optB88-vdW//rev-vdW-DF2 run on cyclo[CCCHCHCH] adsorbed on Si-terminated C49-TiSi2(021) (axes a < c < b) (remark: the same calculation in rev-vdW-DF2 missed its lab check) finished: formation energy (against CH4(g) and H2(g)) = 5.53 eV
rev-vdW-DF2 run on Ta adatom on Si-terminated TaSi2(10-12) (remark: this method missed its lab check) finished: formation energy (against Ta(s)) = 0.92 eV
optB88-vdW//rev-vdW-DF2 run on aluminum adatom on the (10-11) surface of ruthenium (remark: the same calculation in rev-vdW-DF2 missed its lab check) finished: formation energy (against Al(s)) = -1.52 eV
optB88-vdW//rev-vdW-DF2 run on CHCHCH adsorbate on the Ni/Si-terminated NiSi(111) slab with a pre-existing Si adlayer of 13.0 atoms nm⁻², simulation cell of 1.16 nm² in the surface plane (remark: the same calculation in rev-vdW-DF2 missed its lab check on clean surfaces) finished: formation energy (against CH4(g) and H2(g)) = 2.61 eV, change in adsorption energy from the clean surface (positive if weaker) = 0.22 eV
RPBE//rev-vdW-DF2 run on CNH adsorbed on Cu(111) (remark: the same calculation in rev-vdW-DF2 missed its lab check) finished: formation energy (against CH4(g), NH3(g) and H2(g)) = 3.20 eV
HSE06 run on O-site Cl dopant in amorphous InGaZnO (In/Ga/Zn = 10/1/1), n-type limit (EF at the CBM), chemical potentials set by ½Cl2 and ½O2, original first shell of the O site: Ga at 1.84 Å, In at 2.04 and 2.14 Å (remark: a learned potential made the glass; not checked against measurements; one site in one model; includes a lasting rearrangement of the glass) finished: formation energy (charge +1) = 1.39 eV
RPBE//rev-vdW-DF2 run on Ta(CH2)(CH3)/Al3Ta(110) (Al-terminated) (remark: the same calculation in rev-vdW-DF2 missed its lab check) finished: formation energy (against Ta(s), CH4(g) and H2(g)) = 2.63 eV
optB88-vdW//rev-vdW-DF2 run on CH2OH adsorbate on Ni(111) (remark: the same calculation in rev-vdW-DF2 missed its lab check) finished: formation energy (against CH4(g), H2O(g) and H2(g)) = 1.20 eV
RPBE//rev-vdW-DF2 run on Mo((CH3)3CN) adsorbed on Mo/Si-terminated tetragonal MoSi2(110) (remark: the same calculation in rev-vdW-DF2 missed its lab check) finished: formation energy (against Mo(s), CH4(g), NH3(g) and H2(g)) = 4.89 eV
rev-vdW-DF2 run on Rh(CH2CHCHCH2) adsorbate on Rh(211) (remark: this method missed its lab check) finished: formation energy (against Rh(s), CH4(g) and H2(g)) = 2.38 eV
r2SCAN run on oxygen vacancy containing two hydrogen atoms, low-density amorphous InGaZnO4, 4.75 g/cc, mean over sites, Fermi level at the conduction band minimum, against ½O2 and ½H2 (remark: a learned potential made the glass; not checked against measurements) finished: formation energy (charge +2) = 3.02 eV, formation energy (charge 0) = 3.70 eV
HSE06 run on O-site N dopant in amorphous InGaZnO (In/Ga/Zn = 5/1/3), nearest neighbors of the original O atom: Zn (1.99 Å), In (2.08 Å), Zn (2.12 Å), In (2.19 Å), EF = EC, vs. ½N2 and ½O2 (remark: a learned potential made the glass; not checked against measurements, and a related check on crystals missed; one site in one model; may include the glass's own relaxation) finished: formation energy (charge +1) = 4.97 eV, formation energy (charge -1) = 3.97 eV
r2SCAN+rVV10//rev-vdW-DF2 run on cyclic adsorbate cyclo[C(CH2CH3)CH2CH2CH2CH2CH2] on a Mo(111) slab (remark: the same calculation in rev-vdW-DF2 missed its lab check) finished: formation energy (against CH4(g) and H2(g)) = 5.35 eV
HSE06 run on interstitial H in non-crystalline In-Zn oxide of metal ratio In:Zn = 2:1, mean over 4 sites with 2 In around the hydroxyl's O, Fermi level at the conduction band minimum, against ½H2 (remark: a learned potential made the glass; not checked against measurements) finished: formation energy (charge +1) = -1.46 eV
optB88-vdW//rev-vdW-DF2 run on IrH(CO)3 adsorbate on Ir(111) (remark: the same calculation in rev-vdW-DF2 missed its lab check) finished: formation energy (against Ir(s), CH4(g), H2O(g) and H2(g)) = 3.15 eV
rev-vdW-DF2 run on Ti(CH3)2Cp adsorbed on Al-terminated Al3Ti(110) (remark: this method missed its lab check) finished: formation energy (against Ti(s), CH4(g) and H2(g)) = 5.21 eV
HSE06 (relaxed in HSE06) run on O-site Cl dopant in amorphous InGaZnO (In/Ga/Zn = 2/3/1), site: O, original coordination: 2 Ga (1.94, 2.06 Å) + 2 In (2.23, 2.37 Å), Fermi level: CBM, reference states: ½Cl2 and ½O2 (remark: a learned potential made the glass; not checked against measurements; one site in one model; includes a lasting rearrangement of the glass) finished: formation energy (charge -1) = 2.23 eV
HISS run on self-trapped holes (peroxide, charge state +2) in amorphous In-Zn-O (In:Zn = 1:5), on atoms within a few Å of an O site at the top of the valence band, originally bonded to Zn at 1.90 Å, Zn at 1.98 Å, Zn at 1.98 Å, Zn at 2.18 Å, Zn at 2.29 Å, Fermi level at the conduction band minimum, against the perfect film (remark: a learned potential made the glass; not checked against measurements, and a related check on crystals missed; one site in one model) finished: formation energy (charge +2) = 3.63 eV
HISS run on interstitial O in non-crystalline Ga-Zn oxide of metal ratio Ga:Zn = 5:1, at a site where it rests at charge 0 as a peroxide ion, with O bonded to Ga at 1.90 Å, and O bonded to Ga at 1.92 Å, Ga at 2.01 Å, Fermi level at the conduction band minimum, against ½O2 (remark: a learned potential made the glass; not checked against measurements, and a related check on crystals missed; one site in one model) finished: formation energy (charge 0) = 1.24 eV, formation energy (charge -2) = -2.80 eV
r2SCAN+rVV10//rev-vdW-DF2 run on Al(CH3) adsorbed on Al/Ni-terminated NiAl(110) (remark: the same calculation in rev-vdW-DF2 missed its lab check) finished: formation energy (against Al(s), CH4(g) and H2(g)) = -0.39 eV
HISS run on self-trapped holes (a peroxide at charge +2) in amorphous In-Ga oxide (In:Ga = 1:5), on atoms within a few Å of an O site at the top of the valence band, originally bonded to Ga at 1.84 Å, Ga at 1.89 Å, Ga at 1.95 Å, Fermi level at the conduction band minimum, against the perfect film (remark: a learned potential made the glass; not checked against measurements, and a related check on crystals missed; one site in one model) finished: formation energy (charge +2) = 4.82 eV
r2SCAN run on interstitial O in amorphous In-Ga-Zn-O with an In:Ga:Zn atomic ratio of 1:2:1, at a site where it rests at charge 0 as a peroxide ion, with O bonded to Zn at 2.00 Å, Zn at 2.03 Å, Zn at 2.14 Å, and O bonded to Ga at 2.03 Å, Fermi level at the conduction band minimum, against ½O2 (remark: a learned potential made the glass; not checked against measurements, and a related check on crystals missed; one site in one model) finished: formation energy (charge 0) = 0.71 eV, formation energy (charge -2) = -0.95 eV
HISS run on N on O's site in amorphous In-Ga-Zn oxide (In:Ga:Zn = 2:1:1), at an O site originally bonded to Ga at 1.83 Å, Ga at 1.88 Å, In at 2.12 Å, Fermi level at the conduction band minimum, against ½N2 and ½O2 (remark: a learned potential made the glass; not checked against measurements, and a related check on crystals missed; one site in one model) finished: formation energy (charge +1) = 5.94 eV, formation energy (charge -1) = 3.80 eV
rev-vdW-DF2 run on CH2C(C)CH2 adsorbate on an ε-TaN(10-11) slab with N termination (remark: this method missed its lab check) finished: formation energy (against CH4(g) and H2(g)) = 3.24 eV